Calculated properties

We ran r2SCAN+rVV10 on C10H9N3O2S (space group P-1, triclinic) and found that its number of 2p electrons per nitrogen atom in filled states is 3.5, its occupied N 2p band center relative to the valence band maximum is -4.13 eV, its number of 3p electrons per sulfur atom in filled states is 1.5 and its occupied S 3p band center relative to the valence band maximum is -7.35 eV.

We ran DFT-r2SCAN on TiMnSi2 (space group Pbam) and found that its number of 3d electrons per titanium atom in filled states is 3.0, its occupied Ti 3d band center relative to the Fermi level is -2.15 eV, its number of 3d electrons per manganese atom in filled states is 6.1, its occupied Mn 3d band center relative to the Fermi level is -2.24 eV, its number of 3p electrons per silicon atom in filled states is 2.9 and its occupied Si 3p band center relative to the Fermi level is -4.05 eV.